First-principles data

formula  symmetry  case  theory  result
CdAgLaAs2  P3m1, #156  -  DFT (PBEsol)  me* 0.10 m_0
TlCu2BSe4  I-4, #82  -  SevenNet-0 (machine-learned potential)  Hill-averaged shear modulus GH 12.72 GPa; VRH Young's modulus 35.61 GPa; Γ-point frequency of the computational cell's topmost phonon branch 495.5 cm⁻¹; energy of mixing ΔE_mix (reference states: CuBSe2 and CuTlSe2, both in space group I-42d) 24.49 meV per atom; Voigt-Reuss-Hill Poisson ratio ν_VRH 0.400; polycrystalline longitudinal elastic wave velocity vl 3.475 km/s
Sc2Se2Te  Immm  -  r2SCAN meta-GGA  E_f -1.78 eV per atom
GaCu2Zr  P6_3/mmc, #194  lattice fixed to that of ZrCu2Sn  DFT (PBEsol)  phonon resistivity ρph perpendicular to c at T = 300 K 45.21 μΩ·cm; phonon contribution to the c-axis resistivity at 300 K 65.79 μΩ·cm; electron-phonon interaction constant lambda 0.516; electronic mean free path at T = 300 K 3.646 nm
ordered Mg0.5Zn0.5Te  I-42d, #122  biaxial ε∥ = -1%, (110) plane  DFT (PBEsol)  E(ε) − E(0) 1.315 meV per atom; average in-plane stress (tensile positive) -0.688 GPa
ordered Hg0.2Cd0.8S0.2Te0.8  R3m, #160  biaxial ε∥ = -0.8%, (0001) plane  r²SCANh  calculated band-gap energy 0.75 eV
ordered WS0.5TeSe0.5  Cm, #8  -  optB88-vdW  me* 0.52 m_0
MgZnS2  R3m  -  r2SCAN meta-GGA  cell volume per atom 21.0 Å^3/atom